rVV10 gives a Sb dopant on a Te site (Sb_{Te}) in ordered HfS1.75Te0.25 [Pm] (1 in 4) a substitution energy of 1.37 eV.